substitutionally Mo-doped MgZnO₂ (Pmc21), Mo_Mg on 3.12% of the Mg sites, 6.6×10²⁰ cm⁻³, ordered alloy, periodic array of neutral dopants, at the undoped r2SCAN lattice, site symmetry 1, no spin-orbit coupling by LAK on r2SCAN geometries (remark: not checked against measurements; another form is close in energy, and other methods may prefer it; one dopant per cell can't show mixed charge states) → number of conduction-band electrons per donor 1
a-Si:H with C_H = 10 at.% (simulation cell: H₁₂Si₁₀₈), reaction Si-H + HCl → Si-Cl + H2 of one molecule with one Si-H bond, lowest found in a search over such bonds by rev-vdW-DF2 on r2SCAN+rVV10 geometries (remark: barely checked against measurements; a learned potential made the glass; some cells of the glass have a lower form; probably about 0.2 eV too low, to judge by coupled cluster on molecules; a higher saddle may lie on the way) → barrier height ΔE‡ relative to the infinitely separated molecule and glass 0.44 eV
Ga vacancy decorated with H near the Al₂O₃ on As-terminated In₀.₅Ga₀.₅As(001) interface, 5.4 Å into the In0.5Ga0.5As from interface 1, the upper As-terminated (001) face of In0.5Ga0.5As against Al2O3 by HSE06 (remark: one site in one model; not checked against measurements) → hydrogen binding energy (positive when bound, relative to the free atom) for a charge-conserving reaction at q = -1 2.69 eV, hydrogen binding energy (positive when bound, relative to the free atom) for a charge-conserving reaction at q = -2 3.05 eV
antimony-doped GeO₂ in the rutile (P42/mnm) structure (Sb on 4.17% of Ge sites, 1.5×10²¹ Sb atoms per cm³), periodic array of neutral dopants, at the undoped r2SCAN lattice, no spin-orbit coupling by TASK on r2SCAN geometries (remark: the same calculation in HSE06 missed its lab check) → calculated band gap change of the undoped host at the same electron concentration in a jellium background -0.013 eV, optical band gap widening (undoped host, same electron concentration, jellium background) 1.449 eV, electron optical mass in the jellium-doped pure host at equal carrier density 0.499 m_0, unscreened ωp of the jellium-compensated pristine host at equal electron concentration 2.03 eV
wurtzite BeO [P63mc], vacancy of Be, net spin 2 μB at charge 0 and 1 μB at charge -1 by HSE06 + one-dimensional multiphonon theory (remark: the carrier changes its orbital on the way; from an extrapolated curve; such values missed their lab check badly, and real capture can be far faster) → hole capture cross section by direct multiphonon emission at 300 K for the defect in charge state -1 1.2e-14 cm², hole capture cross section by direct multiphonon emission at 150 K for the defect in charge state -1 2.3e-14 cm², hole capture cross section by direct multiphonon emission at 450 K for the defect in charge state -1 9.2e-15 cm², direct multiphonon hole capture coefficient at 300 K for the defect in charge state -1 1.1e-07 cm³/s, thermal activation energy of σp near 300 K, hole capture by the defect in charge state -1 -0.02 eV
a layer of atomic O on the Ru(10-10) surface, 10.1 O atoms/nm² by RPBE on rescaled rev-vdW-DF2 geometries (remark: the same calculation in rev-vdW-DF2 missed its lab check on pure metals) → average binding energy per O with μ_O = E(H₂O, g) − E(H₂, g), negative if exothermic 0.21 eV
MoO₂I(ads) → MoO₂(ads) + I(ads) on Si-terminated Mo₅Si₃(110) by r2SCAN+rVV10//rev-vdW-DF2 (remark: this method puts whole depositions too far uphill) → energy of reaction with all species adsorbed separately 0.18 eV
α-cristobalite SiO2(101) with 4.9 single silanols per nm², N atom (in C9H17N2O3Zr; bonded to 2 C and Zr; accepting an H bond from O; one of 2 alike) of the adsorbed product of the step O-Zr(C5H5)(NMe2)2* + O3 → O-Zr(C5H5)(NMe2)(NMeCH2-OOOH)* (earlier: ZrCp(NMe2)3 binds at O-H and loses NMe2 as HNMe2), coverage 0.61 per nm² by r2SCAN ΔSCF on r2SCAN+rVV10 geometries (remark: not checked against measurements; the product may have lower forms) → N 1s chemical shift relative to N bonded to 2 C and Zr in gaseous cyclopentadienyltris(dimethylamido)zirconium, averaged over 3 such atoms 0.78 eV, initial-state part of the N 1s shift (relative to N bonded to 2 C and Zr in gaseous ZrCp(NMe2)3, a mean over 3 such atoms) 1.25 eV, final-state (screening) part of the N 1s shift (relative to N bonded to 2 C and Zr in gaseous ZrCp(NMe2)3, a mean over 3 such atoms) -0.47 eV
polar orthorhombic (Pca21) HfO2 with In on 6.25% of the cation sites and compensating vacancies on 1.56% of the O sites, (111) film at -2% biaxial strain, one quasi-random Hf30In2O63 cell, uniform polarization reversal with the polar and spacer layers swapping roles by PBEsol (remark: not checked against measurements) → ferroelectric switching barrier 47.2 meV per formula unit, relative energy of the reversed state (initial state = 0, dopants not redistributed) 14.4 meV per formula unit, Psp (half the switching charge along c) 53.3 μC/cm2
β-Si₃N₄, nearest-neighbor V_N–Hf_Si pair, on the N site with 3 Si neighbours at a mean 1.73 Å, net spin 1 μB at charge +2 and 0 μB at charge +1 by HISS (remark: one charge is never the lowest (negative U)) → mass-weighted atomic displacement between the relaxed +2 and +1 charge states 4.61 amu^½ Å, maximum displacement of any atom between the q = +2 and q = +1 geometries 0.72 Å
fluorinated (110)-oriented rutile SnO₂ with a surface fluorine concentration of 9.3 atoms nm⁻², reaction Sn* + pyridine(g) → Sn(py)* (py = pyridine) at a top Sn atom (originally bonded to 5 O and 1 F), 1.29 nm² cell by HSE06-D3(BJ)//r2SCAN+rVV10 (remark: not checked against measurements; a state may be metastable; sensitive to the slab's thickness) → ΔE_rxn for the ligand-uptake step 0.60 eV
the gas-phase silylation Ru(acac)2(CO)2 + SiH2Cl2 → Ru(SiHCl2)(acac)(CO)2 + Hacac, Hacac: acetylacetone (enol), acac: acetylacetonate by PBE0-D3(BJ)//ωB97X-D3(BJ) (remark: not checked against measurements; part of the path wasn't followed, so the barrier may be higher) → Δ‡H at 298 K (singlet PES, referenced to separated reactants) 66.6 kJ/mol